Task: estimate the r2SCAN result for NbVN [P4/nmm] (spin-orbit: if heavy).
Answer: 300 K resistivity of 8-nm-wide square nanowires from r2SCAN, corrected for spin-orbit interaction where applicable 24.6 micro-ohm cm

Q: What does r2SCAN give for the (116) surface of ScCuAl4 [I4/mmm]?
A: The surface energy per unit area is 1.30 J m-2.

Task: estimate the r2SCAN result for KTi6Bi2 [P4/mmm] (remark: the magnetic order is undecided).
Answer: largest local moment 0.53 μ_B, μ_0M_s 0.06 T and magnitude of the spin polarization at the Fermi level 7 %

Task: estimate the r2SCAN result for Cu3AlS4 [I-42m].
Answer: shear modulus G 23 GPa and elastic modulus (E) 63 GPa

Q: What does Boltzmann equation in PET-MAD, on a structure that the potential relaxed and DFT didn't, with Sc's mass set to 175 give for LiScPt2Be8 [R3m] (temperature: 300, mass of: Sc, mass: 175.0)?
A: The MLIP-BTE ⟨κl⟩ at 300 K with one element assigned a different mass is 6.18 W/m·K, the phonon thermal conductivity κph in the best heat-conducting direction at 300 K with the mass of one atomic species altered (Boltzmann transport, machine learning interatomic potential) is 6.77 W/m·K, the lattice thermal conductivity along the least conductive direction at 300 K (BTE, machine-learned potential, atomic mass of one element changed) is 5.01 W/m·K, the ratio of maximum to minimum directional lattice thermal conductivity at 300 K from the Boltzmann transport equation with a machine learning potential and a modified atomic mass for one element is 1.35, the mean lattice thermal conductivity κl at 300 K from Boltzmann transport using an ML potential, with all elements monoisotopic and one assigned a different mass is 6.24 W/m·K and the average phonon linewidth-to-frequency ratio at 300 K from the Boltzmann transport equation using a machine-learned potential with the mass of one element altered is 1.10 %.

Task: estimate the HSE06 result for GaN [R3m].
Answer: calculated minimum vertical gap between the valence and conduction bands 3.13 eV
When GaN (P63mc) is measured, the band gap is 3.4 eV (bulk).

Task: estimate the Boltzmann equation in r2SCAN+rVV10 result for Be2GeS4 [I-42m] (temperature: 300).
Answer: r²SCAN+rVV10 κl,avg at T = 300 K 24.7 W/m·K, 300 K lattice thermal conductivity (LTC) in the lowest-κ direction from r2SCAN Boltzmann transport calculations 22.23 W/m·K, lattice thermal conductivity anisotropy ratio κ_max/κ_min at 300 K (BTE, r2SCAN) 1.33, ⟨Γ/ω⟩ (phonon BTE, r2SCAN, 300 K) 0.58 % and coherence fraction κC/(κP + κC) at 300 K from r2SCAN BTE calculations 0.35 %

Q: What does r2SCAN+U give for WO3 [I-42d]?
A: The ε∞ is 4.36, the lowest optic-mode frequency ω_opt,min is 8 cm⁻¹, the wavenumber of the highest vibrational mode at the Brillouin zone center with TO–LO splitting is 1006 cm⁻¹, the greatest of the three principal refractive indices is 2.09 and the largest principal Born effective charge of W is 12.67 e.
Measurements on WO3 (P21/c) find an electronic permittivity of 5 (300 K).